BN3Zr4 (Pm-3m, cubic) / DFT-HSE06 / E_f: -1.60 eV/atom
Ag3Pt4 (I4/mmm, tetragonal) / DFT-r2SCAN / E_f: 0.00 eV/atom
Cu2InGaTe2Se2 (Fmm2) / DFT-PBEsol / E_f: -0.31 eV/atom
Cu2InGaS4 (I-4) / DFT-PBEsol / E_f: -0.57 eV/atom
PdIn2 (Fm-3m) / BEEF-vdW / E_f: -0.35 eV/atom
Al3CoPt2Ti3 (P-62m, hexagonal) / r2SCAN+rVV10 / E_f: -0.81 eV/atom
AlNbRhW (P4mm, tetragonal) / DFT-r2SCAN / E_f: -0.30 eV/atom
Au2Sb (P6_3/mmc, hexagonal) / DFT-HSE06 (remark: doubtful: it includes the strain energy of another functional's geometry) / E_f: 0.06 eV/atom
ordered Ga0.2Sc0.8N (I-4, tetragonal) / optPBE-vdW / E_f: -1.49 eV/atom
IrMo4Pt3 (Amm2, orthorhombic) / DFT-HSE06 / E_f: -0.38 eV/atom
In4AlN2As3 (R3m) / WC (remark: doubtful: it includes the strain energy of another functional's geometry) / E_f: -0.01 eV/atom
CdTi2 (I4/mmm, tetragonal) / DFT-r2SCAN / E_f: -0.10 eV/atom